DFT results

Compound & Space group & Theory & Result \\
\hline
hexagonal cesium dibromoiodide & No. 194 & DFT-PBEsol & C44 -0.37 GPa \\
rhombohedral V$_2$Cr$_3$Fe & No. 166 & DFT-r2SCAN & volume per atom 12.0 Å^3/atom \\